First-principles data

When Al3GaP3Sb in R3m, No. 160 is calculated with HISS+SOC, the polycrystalline transverse sound velocity is 3.827 km s⁻¹ and the elastic Debye temperature θD is 450.3 K.
When Al2InAs3 in Imm2, No. 44 is calculated with DFT-PBEsol, the polycrystalline transverse sound velocity is 2.798 km s⁻¹ and the elastic Debye temperature θD is 319.4 K.
When TaNb2Mn3 in I4/mmm (I4/mmm order with 67% unlike pairs) is calculated with MACE-MPA-0 (machine-learned potential), the polycrystalline transverse sound velocity is 3.051 km s⁻¹ and the elastic Debye temperature θD is 418.7 K.
We ran DFT-PBEsol on Au5Pu in P6/mmm, No. 191 and found that its polycrystalline transverse sound velocity is 1.480 km s⁻¹ and its elastic Debye temperature θD is 182.7 K.